Simulation summary

We ran DFT-r2SCAN on the 13 non-hydroxyl O atoms (those within 4 Å of the defect) at interstitial H (charge -1; as a hydroxyl; nearest metals Zn at 2.5 Å, In at 2.5 Å, Zn at 2.6 Å, In at 2.7 Å and Zn at 2.7 Å) in amorphous In-Zn oxide (In:Zn = 1:3) (remark: not checked against measurements; a learned potential made the glass; it may ionize in a larger cell; metals trap two of the electrons, and in HSE06 such forms are almost never as stable as charge +1; without the cell's charged background, about 0.2 eV higher per unit of positive charge) and found that its mean initial-state O 1s binding-energy shift (relative to the same atoms without the defect) is -0.01 eV.

We ran DFT-PBEsol on a (001) superlattice of perovskite SrTiO3 and LaScO3 (1 and 1 cation planes in turn, stress-free, space group Pc, pseudocubic axes a ≤ b) (remark: not checked against measurements) and found that its lattice constant a is 3.974 Å, its lattice constant b is 3.974 Å, its lattice constant c is 3.959 Å, its volume per formula unit is 62.51 Å³, its mean bond angle at the anions that join octahedra is 156.8 degrees and its largest deviation of a cell angle from 90° is 0.2 degrees.

We ran transition-state theory with Eckart tunneling on PW6B95-D3(BJ)//ωB97X-D3(BJ) on the protolytic elimination of CH₄ from Al(CH₃)₃ + CH₃CH₂OH to form Al(CH₃CH₂O)(CH₃)₂ in the gas phase (remark: the same calculation in ωB97M-V missed its lab check on rates; overstated, as the saddle lies below the reactants) and found that its log10 of the rate constant in cm³ molecule⁻¹ s⁻¹ (100 °C, high-pressure limit) is -12.2, its log10 of the rate constant in cm³ molecule⁻¹ s⁻¹ (200 °C, high-pressure limit) is -12.7, its log10 of the rate constant in cm³ molecule⁻¹ s⁻¹ (300 °C, high-pressure limit) is -13.0 and its log10 of the rate constant in cm³ molecule⁻¹ s⁻¹ (400 °C, high-pressure limit) is -13.1.

When an N vacancy with added H near the interface of Si₃N₄ on the polar faces of GaN (3.9 Å into the GaN from its (0001) gallium-face interface with Si₃N₄ (interface 1)) is calculated with DFT-HSE06 (remark: one site in one model; this method missed its lab check), the isotropic Ga-69 hyperfine coupling of the atom with the most spin (charge state -1) is 2008.1 MHz.